Computed values

With transition-state theory on r²SCAN+rVV10, we obtain for bis(ethylcyclopentadienyl)ruthenium adsorbed on a full inhibitor layer of (3-aminopropyl)triethoxysilane (bound by APTES → SiC9H22NO3* + H*; 1.7 per nm²) on amorphous Si3N4 with 4.3 NH2 and 4.3 NH per nm² (1.16 nm² cell) (remark: not checked against measurements; one patch of a glass that a learned potential made; the reference layer relaxed to a lower form; the slab has a lower form; with estimated vibrations) an Arrhenius activation energy E_a,des for desorption of the intact molecule, T = 250 °C of 0.80 eV, a log10 of the attempt frequency for molecular desorption in s⁻¹ at 250 °C of 18.2, a base-10 logarithm of the rate constant for desorption of the intact molecule in s⁻¹ at 150 °C of 8.7, a base-10 logarithm of the rate constant for desorption of the intact molecule in s⁻¹ at 250 °C of 10.5 and a base-10 logarithm of the rate constant for desorption of the intact molecule in s⁻¹ at 350 °C of 11.7. With transition-state theory on rev-vdW-DF2//r²SCAN+rVV10, we obtain for tetrakis(dimethylamido)hafnium adsorbed on a full inhibitor layer of 1-hexene (bound by BuCHCH2 → C6H11* + ½ H2; 3.4 per nm²), less one molecule per cell, on clean W(110) (lateral cell area: 1.48 nm²) (remark: not checked against measurements; with estimated vibrations) an Arrhenius activation energy E_a,des for desorption of the intact molecule, T = 250 °C of 0.68 eV, a base-10 logarithm of the rate constant for desorption of the intact molecule in s⁻¹ at 150 °C of 11.0 and a base-10 logarithm of the rate constant for desorption of the intact molecule in s⁻¹ at 250 °C of 12.6. With transition-state theory on r²SCAN+rVV10, we obtain for MoO2Cl2 adsorbed on a full inhibitor layer of ethanol (bound by EtOH + OH* → C2H5O* + H2O; 3.4 per nm²), less one molecule per cell, on model native oxide of Mo: a-MoO₃, 4.1 OH nm⁻² (lateral cell area: 1.46 nm²) (remark: not checked against measurements; one patch of a glass that a learned potential made; with estimated vibrations) an Arrhenius activation energy E_a,des for desorption of the intact molecule, T = 400 °C of 0.84 eV, a log10 of the attempt frequency for molecular desorption in s⁻¹ at 400 °C of 18.1, a base-10 logarithm of the rate constant for desorption of the intact molecule in s⁻¹ at 250 °C of 10.0, a base-10 logarithm of the rate constant for desorption of the intact molecule in s⁻¹ at 400 °C of 11.8 and a base-10 logarithm of the rate constant for desorption of the intact molecule in s⁻¹ at 550 °C of 13.0. With transition-state theory on optB88-vdW//r²SCAN+rVV10, we obtain for MoCl5 adsorbed on a full inhibitor layer of 2,2,6,6-tetramethyl-3,5-heptanedione (enol) (bound by Hthd → C11H19O2* + ½ H2; 1.7 per nm²) on bare TiN(100) slab (lateral cell area: 1.78 nm²) (remark: not checked against measurements; with estimated vibrations) an Arrhenius activation energy E_a,des for desorption of the intact molecule, T = 400 °C of 4.87 eV, a base-10 logarithm of the rate constant for desorption of the intact molecule in s⁻¹ at 250 °C of -27.7, a base-10 logarithm of the rate constant for desorption of the intact molecule in s⁻¹ at 400 °C of -17.2 and a base-10 logarithm of the rate constant for desorption of the intact molecule in s⁻¹ at 550 °C of -10.6. Calculations on tetrakis(dimethylamido)hafnium adsorbed on a full inhibitor layer of dichlorodimethylsilane (bound by SiMe2Cl2 + H* → SiC2H6Cl* + HCl; 3.3 per nm²) on amorphous HfO₂ with 6.7×10¹⁴ OH/cm² (lateral cell area: 1.19 nm²) with transition-state theory on r²SCAN+rVV10 (remark: not checked against measurements; one patch of a glass that a learned potential made; with estimated vibrations) yield an Arrhenius activation energy E_a,des for desorption of the intact molecule, T = 250 °C of 0.63 eV, a log10 of the attempt frequency for molecular desorption in s⁻¹ at 250 °C of 19.1, a base-10 logarithm of the rate constant for desorption of the intact molecule in s⁻¹ at 150 °C of 11.6 and a base-10 logarithm of the rate constant for desorption of the intact molecule in s⁻¹ at 250 °C of 13.0. With transition-state theory on optB88-vdW//r²SCAN+rVV10, we obtain for MoF6 adsorbed on a full inhibitor layer of trimethoxy(propyl)silane (bound by Si(nPr)(OMe)3 → SiC5H13O2* + CH2O* + ½ H2; 2.0 per nm²), less one molecule per cell, on clean Mo(110) (lateral cell area: 1.54 nm²) (remark: not checked against measurements; the reference layer relaxed to a lower form; with estimated vibrations) an Arrhenius activation energy E_a,des for desorption of the intact molecule, T = 400 °C of 4.43 eV, a base-10 logarithm of the rate constant for desorption of the intact molecule in s⁻¹ at 250 °C of -26.5, a base-10 logarithm of the rate constant for desorption of the intact molecule in s⁻¹ at 400 °C of -17.0 and a base-10 logarithm of the rate constant for desorption of the intact molecule in s⁻¹ at 550 °C of -10.9. Calculations on (tert-butyl)phosphine adsorbed on bare Ge(100) slab with buckled Ge–Ge dimers in p(2×2) periodicity (lateral cell area: 1.28 nm²) with transition-state theory on optB88-vdW//r²SCAN+rVV10 (remark: not checked against measurements) yield an Arrhenius activation energy E_a,des for desorption of the intact molecule, T = 250 °C of 1.23 eV, a base-10 logarithm of the rate constant for desorption of the intact molecule in s⁻¹ at 150 °C of 2.5, a base-10 logarithm of the rate constant for desorption of the intact molecule in s⁻¹ at 250 °C of 5.3, a base-10 logarithm of the rate constant for desorption of the intact molecule in s⁻¹ at 350 °C of 7.2 and a base-10 logarithm of the rate constant for desorption of the intact molecule in s⁻¹ at 450 °C of 8.5. With transition-state theory on optB88-vdW//r²SCAN+rVV10, we obtain for bis(ethylcyclopentadienyl)ruthenium adsorbed on a full inhibitor layer of aniline (bound by aniline → C6H6N* + H*; 2.7 per nm²), less one molecule per cell, on clean amorphous Al₂O₃ (lateral cell area: 1.11 nm²) (remark: not checked against measurements; crowded by its periodic images; one patch of a glass that a learned potential made; with estimated vibrations) an Arrhenius activation energy E_a,des for desorption of the intact molecule, T = 250 °C of 1.56 eV, a base-10 logarithm of the rate constant for desorption of the intact molecule in s⁻¹ at 150 °C of -0.4, a base-10 logarithm of the rate constant for desorption of the intact molecule in s⁻¹ at 250 °C of 3.2 and a base-10 logarithm of the rate constant for desorption of the intact molecule in s⁻¹ at 350 °C of 5.6. With transition-state theory on rev-vdW-DF2//r²SCAN+rVV10, we obtain for bis(ethylcyclopentadienyl)ruthenium adsorbed on a full inhibitor layer of (dimethylamino)trimethylsilane (bound by SiMe3(NMe2) + H* → SiC3H9* + C2H7N; 3.3 per nm²), less one molecule per cell, on Si₀.₅Ge₀.₅(100) with Si–Ge dimers each carrying OH on the Si and H on the Ge, the OH alternating sides along the row (lateral cell area: 1.22 nm²) (remark: not checked against measurements; one random arrangement of the alloy; with estimated vibrations) an Arrhenius activation energy E_a,des for desorption of the intact molecule, T = 250 °C of 0.73 eV, a base-10 logarithm of the rate constant for desorption of the intact molecule in s⁻¹ at 150 °C of 9.5, a base-10 logarithm of the rate constant for desorption of the intact molecule in s⁻¹ at 250 °C of 11.2 and a base-10 logarithm of the rate constant for desorption of the intact molecule in s⁻¹ at 350 °C of 12.3. Calculations on bis(cyclopentadienyl)cobalt adsorbed on a full inhibitor layer of bis(dimethylamino)dimethylsilane (bound by SiMe2(NMe2)2 → SiC6H17N2* + ½ H2; 1.9 per nm²) on clean Ru(0001) (lateral cell area: 1.57 nm²) with transition-state theory on optB88-vdW//r²SCAN+rVV10 (remark: not checked against measurements; with estimated vibrations) yield an Arrhenius activation energy E_a,des for desorption of the intact molecule, T = 250 °C of 0.74 eV, a base-10 logarithm of the rate constant for desorption of the intact molecule in s⁻¹ at 150 °C of 7.6, a base-10 logarithm of the rate constant for desorption of the intact molecule in s⁻¹ at 250 °C of 9.3 and a base-10 logarithm of the rate constant for desorption of the intact molecule in s⁻¹ at 350 °C of 10.5. With transition-state theory on r²SCAN+rVV10, we obtain for tetrakis(dimethylamido)hafnium adsorbed on clean Ta(110) (lateral cell area: 1.23 nm²) an Arrhenius activation energy E_a,des for desorption of the intact molecule, T = 250 °C of 3.48 eV, a log10 of the attempt frequency for molecular desorption in s⁻¹ at 250 °C of 22.5, a base-10 logarithm of the rate constant for desorption of the intact molecule in s⁻¹ at 150 °C of -19.0, a base-10 logarithm of the rate constant for desorption of the intact molecule in s⁻¹ at 250 °C of -11.0, a base-10 logarithm of the rate constant for desorption of the intact molecule in s⁻¹ at 350 °C of -5.7 and a base-10 logarithm of the rate constant for desorption of the intact molecule in s⁻¹ at 450 °C of -1.8. With transition-state theory on rev-vdW-DF2//r²SCAN+rVV10, we obtain for tetrakis(dimethylamido)hafnium adsorbed on a full inhibitor layer of 3-hexyne (bound by hexyne + H* → C6H11*; 2.7 per nm²), less one molecule per cell, on amorphous WO₃ with 4.1 × 10¹⁴ OH/cm² (model of W native oxide) (lateral cell area: 1.46 nm²) (remark: not checked against measurements; one patch of a glass that a learned potential made; with estimated vibrations) an Arrhenius activation energy E_a,des for desorption of the intact molecule, T = 250 °C of 0.73 eV, a base-10 logarithm of the rate constant for desorption of the intact molecule in s⁻¹ at 150 °C of 10.4 and a base-10 logarithm of the rate constant for desorption of the intact molecule in s⁻¹ at 250 °C of 12.0. With transition-state theory on r²SCAN+rVV10, we obtain for HfCl4 adsorbed on a full inhibitor layer of octylphosphonic acid (bound by OctPO3H2 + OH* → PC8H18O3* + H2O; 4.1 per nm²) on amorphous SiO₂ with 4.1×10¹⁴ OH/cm² (lateral cell area: 1.45 nm²) (remark: not checked against measurements; one patch of a glass that a learned potential made; the slab has a lower form; with estimated vibrations) an Arrhenius activation energy E_a,des for desorption of the intact molecule, T = 250 °C of 0.37 eV, a log10 of the attempt frequency for molecular desorption in s⁻¹ at 250 °C of 16.5, a base-10 logarithm of the rate constant for desorption of the intact molecule in s⁻¹ at 150 °C of 12.0 and a base-10 logarithm of the rate constant for desorption of the intact molecule in s⁻¹ at 250 °C of 12.9. With transition-state theory on r²SCAN+rVV10, we obtain for bis(ethylcyclopentadienyl)ruthenium adsorbed on a full inhibitor layer of (dimethylamino)dimethyl(octyl)silane (bound by SiMe2(nOct)(NMe2) → SiC12H28N* + ½ H2; 1.3 per nm²) on clean Cu(111) (lateral cell area: 1.48 nm²) (remark: not checked against measurements; with estimated vibrations) an Arrhenius activation energy E_a,des for desorption of the intact molecule, T = 250 °C of 0.64 eV, a log10 of the attempt frequency for molecular desorption in s⁻¹ at 250 °C of 18.2, a base-10 logarithm of the rate constant for desorption of the intact molecule in s⁻¹ at 150 °C of 10.6, a base-10 logarithm of the rate constant for desorption of the intact molecule in s⁻¹ at 250 °C of 12.1 and a base-10 logarithm of the rate constant for desorption of the intact molecule in s⁻¹ at 350 °C of 13.1. With transition-state theory on ωB97M-V//r²SCAN+rVV10, we obtain for bis(cyclopentadienyl)ruthenium adsorbed on Si(110) surface with each topmost Si atom capped by one hydrogen atom (lateral cell area: 1.25 nm²) (remark: not checked against measurements) an Arrhenius activation energy E_a,des for desorption of the intact molecule, T = 250 °C of 0.41 eV, a base-10 logarithm of the rate constant for desorption of the intact molecule in s⁻¹ at 150 °C of 11.2, a base-10 logarithm of the rate constant for desorption of the intact molecule in s⁻¹ at 250 °C of 12.2 and a base-10 logarithm of the rate constant for desorption of the intact molecule in s⁻¹ at 350 °C of 12.8. Calculations on (2,4-dimethylpentadienyl)(ethylcyclopentadienyl)ruthenium adsorbed on hydroxylated monoclinic ZrO2(-111), with 4.5 bridging OH per nm² (1.33 nm² cell) with transition-state theory on rev-vdW-DF2//r²SCAN+rVV10 (remark: not checked against measurements) yield an Arrhenius activation energy E_a,des for desorption of the intact molecule, T = 250 °C of 0.73 eV, a base-10 logarithm of the rate constant for desorption of the intact molecule in s⁻¹ at 150 °C of 9.4, a base-10 logarithm of the rate constant for desorption of the intact molecule in s⁻¹ at 250 °C of 11.1, a base-10 logarithm of the rate constant for desorption of the intact molecule in s⁻¹ at 350 °C of 12.2 and a base-10 logarithm of the rate constant for desorption of the intact molecule in s⁻¹ at 450 °C of 13.0.